With DFT-PBEsol, we obtain for orthorhombic ordered MoSn1.5Ge0.5 (space group #42) (cell parameters taken from Mo2Sn3Pb) a lowest optical phonon at the zone centre (negative if imaginary) of 93.24 cm⁻¹.

Calculations on Ti2NbSi2 (space group P4/mbm) (+1.5% uniaxial strain along [110]) with DFT-r2SCAN yield a lowest optical phonon at the zone centre (negative if imaginary) of 122.5 cm⁻¹.

With DFT-HSE06, we obtain for tetragonal YAgZnAl2 (space group #107) a lowest optical phonon at the zone centre (negative if imaginary) of 96.68 cm⁻¹.

With SevenNet-l3i5 (machine-learned potential), we obtain for hexagonal Ti2AgNiAl2 (space group #187) a lowest optical phonon at the zone centre (negative if imaginary) of 79.63 cm⁻¹.